transition-state theory on RPBE with r²SCAN+rVV10's prefactor predicts that one adsorbed Os atom at an A-type step (square, {100}-like step face) on Os(0001) (remark: the same calculation in r2SCAN+rVV10 missed its lab check on barriers) has a hop frequency per pathway for crossing the descending step at 25 °C of 6.3e-05 s⁻¹, a hop frequency per pathway for crossing the descending step at 100 °C of 0.15 s⁻¹, a hop frequency per pathway for crossing the descending step at 250 °C of 1100 s⁻¹ and a hop frequency per pathway for crossing the descending step at 400 °C of 160000 s⁻¹.

transition-state theory on r²SCAN+rVV10 gives the Mg monomer at an A step (square microfacet) on Au(111) (remark: this method missed its lab check on barriers; the adatom is metastable, as it's lower once it enters or rearranges the surface) a hop frequency per pathway for crossing the descending step at 25 °C of 2.8e+07 s⁻¹, a hop frequency per pathway for crossing the descending step at 100 °C of 3e+08 s⁻¹, a hop frequency per pathway for crossing the descending step at 250 °C of 4.4e+09 s⁻¹ and a hop frequency per pathway for crossing the descending step at 400 °C of 2e+10 s⁻¹.

transition-state theory on PBEsol with r²SCAN+rVV10's prefactor predicts that a single Al adatom at an Zn-substituted B-type step of Al(111), with every second edge atom replaced by Zn (remark: the same calculation in r2SCAN+rVV10 missed its lab check on barriers; the adatom is metastable, as it's lower once it enters or rearranges the surface; the added element's arrangement is assumed; only a scale, as the barrier is under 3 kT) has a hop frequency per pathway for crossing the descending step at 400 °C of 1.9e+11 s⁻¹.

transition-state theory on RPBE with PBEsol's prefactor gives a single Ru adatom at an A step (with a square microfacet), with W in every third site of its edge, of Ru(0001) (remark: the same calculation in r2SCAN+rVV10 missed its lab check on barriers; the added element's arrangement is assumed) a hop frequency per pathway for crossing the descending step at 25 °C of 0.017 s⁻¹, a hop frequency per pathway for crossing the descending step at 100 °C of 13 s⁻¹, a hop frequency per pathway for crossing the descending step at 250 °C of 24000 s⁻¹ and a hop frequency per pathway for crossing the descending step at 400 °C of 1.6e+06 s⁻¹.

transition-state theory on RPBE with r²SCAN+rVV10's prefactor predicts that an isolated Pd adatom at the B-type step (triangular microfacet) on Zn(0001) (remark: the same calculation in r2SCAN+rVV10 missed its lab check on barriers; a lower route may have been missed; a lower site may have been missed; the adatom is metastable, as it's lower once it enters or rearranges the surface) has a hop frequency per pathway for crossing the descending step at 25 °C of 0.63 s⁻¹, a hop frequency per pathway for crossing the descending step at 100 °C of 200 s⁻¹, a hop frequency per pathway for crossing the descending step at 250 °C of 140000 s⁻¹ and a hop frequency per pathway for crossing the descending step at 400 °C of 5.4e+06 s⁻¹.

transition-state theory on RPBE predicts that an isolated Cu adatom at the B-type step (triangular microfacet) on Ni(111) (remark: the same calculation in r2SCAN+rVV10 missed its lab check on barriers) has a hop frequency per pathway for crossing the descending step at 25 °C of 5200 s⁻¹, a hop frequency per pathway for crossing the descending step at 100 °C of 270000 s⁻¹, a hop frequency per pathway for crossing the descending step at 250 °C of 2.5e+07 s⁻¹ and a hop frequency per pathway for crossing the descending step at 400 °C of 3e+08 s⁻¹.

transition-state theory on r²SCAN+rVV10 gives a single magnesium adatom at a close-packed step of Ag(100) (remark: this method missed its lab check on barriers) a hop frequency per pathway for crossing the descending step at 25 °C of 4700 s⁻¹, a hop frequency per pathway for crossing the descending step at 100 °C of 320000 s⁻¹, a hop frequency per pathway for crossing the descending step at 250 °C of 4e+07 s⁻¹ and a hop frequency per pathway for crossing the descending step at 400 °C of 5.7e+08 s⁻¹.

transition-state theory on PBEsol gives a single bismuth adatom at a close-packed step of V(110) (remark: the same calculation in r2SCAN+rVV10 missed its lab check on barriers; the adatom is metastable, as it's lower once it enters or rearranges the surface) a hop frequency per pathway for crossing the descending step at 25 °C of 1.2e-05 s⁻¹, a hop frequency per pathway for crossing the descending step at 100 °C of 0.032 s⁻¹, a hop frequency per pathway for crossing the descending step at 250 °C of 270 s⁻¹ and a hop frequency per pathway for crossing the descending step at 400 °C of 40000 s⁻¹.

transition-state theory on r²SCAN+rVV10 predicts that a single titanium adatom at a close-packed step of W(110) (remark: this method missed its lab check on barriers; the slab's magnetism may be an artefact) has a hop frequency per pathway for crossing the descending step at 25 °C of 2.1e-13 s⁻¹, a hop frequency per pathway for crossing the descending step at 100 °C of 2.5e-08 s⁻¹, a hop frequency per pathway for crossing the descending step at 250 °C of 0.016 s⁻¹ and a hop frequency per pathway for crossing the descending step at 400 °C of 26 s⁻¹.

transition-state theory on RPBE with PBEsol's prefactor gives the Pd monomer at an A step (square microfacet) on Hf(0001) (remark: the same calculation in r2SCAN+rVV10 missed its lab check on barriers; the slab's magnetism may be an artefact) a hop frequency per pathway for crossing the descending step at 25 °C of 8.2e-06 s⁻¹, a hop frequency per pathway for crossing the descending step at 100 °C of 0.027 s⁻¹, a hop frequency per pathway for crossing the descending step at 250 °C of 270 s⁻¹ and a hop frequency per pathway for crossing the descending step at 400 °C of 44000 s⁻¹.

transition-state theory on PBEsol predicts that the Zn monomer at an A step (square microfacet) on Rh(111) (remark: the same calculation in r2SCAN+rVV10 missed its lab check on barriers) has a hop frequency per pathway for crossing the descending step at 25 °C of 2.9e+07 s⁻¹, a hop frequency per pathway for crossing the descending step at 100 °C of 2.7e+08 s⁻¹, a hop frequency per pathway for crossing the descending step at 250 °C of 3.5e+09 s⁻¹ and a hop frequency per pathway for crossing the descending step at 400 °C of 1.4e+10 s⁻¹.